PBEsol run on Fe2PdB2 (space group P4/mbm) finished: lowest zone-center optical phonon frequency (negative if imaginary) = 34.39 1/cm
r2SCAN run on Ga5Al2As5Sb2 (space group R3m), +4.5% uniaxial strain along [0001] finished: lattice parameter a = 4.080 Å, lattice parameter c = 73.69 Å, density ρ = 4.786 g/cc, mean nearest-neighbor separation = 2.521 Å, shortest center-to-vertex distance in the Sb coordination polyhedron = 2.591 Å, d_max from Sb to its first coordination shell = 2.736 Å
PBEsol run on HfTaVN3 (space group P3m1) finished: N(E) within ~0.2 eV of EF = 0.567 states/eV per atom
PBEsol run on K2TiBr6 (space group I4/m) finished: V/N = 30.2 A^3/atom
r2SCAN run on TiMo2TaSi4 (space group Pmm2), +1.2% biaxial strain parallel to (100) (remark: doubtful) finished: N(E) within ~0.2 eV of EF = 0.404 states/eV per atom, energy relative to the unstrained structure = 3.474 meV per atom
PBEsol run on AgCuHgGeTe4 (space group I-4), -0.8% uniaxial strain along [110] finished: energy relative to the unstrained structure = 0.272 meV per atom, uniaxial tensile stress (negative in compression) = -0.357 GPa
WC run on Li2PbSi (space group F-43m) finished: N(E) within ~0.2 eV of EF = 0.354 states/eV per atom, avg. Fermi velocity vF = 5.942 10⁵ m/s
PBEsol run on Au3Sn4 (space group C2/m) finished: V/N = 23.5 A^3/atom
PET-OMat-S (machine-learned potential) run on ZrTaGa4 (space group P6/mmm) finished: V/N = 17.2 A^3/atom
HISS run on CaZrN2 (space group R-3m) finished: calculated lowest direct bandgap = 2.742 eV
HSE03 run on Sc2MnAuC (space group P4/mmm) (remark: not the ground state; doubtful) finished: total magnetic moment per atom = 0.66 μB per atom
HSE06 run on CsMnCl3 (space group Pm-3m), (001) plane strained biaxially by +3%, remaining dimensions unchanged finished: total magnetic moment per atom = 0.00 μB per atom
PBEsol run on VCuGa2 (space group P4/mmm) (remark: without LO-TO splitting) finished: maximum zone-center phonon frequency (no LO-TO splitting) = 287 1/cm
B3PW91 run on Ag2SnSSe2 (space group Cmc21), +1.12% shear deformation between [010] and [100] finished: calculated lowest direct bandgap = 1.288 eV
vdW-DF3-opt2 run on Ru5Ni2Si4 (space group P3m1) finished: N(E) within ~0.4 eV of EF = 0.677 states/eV per atom
r2SCAN+rVV10 run on WMo2Ni2 (space group I4mm) finished: calculated VBM–CBM gap = 0.00 eV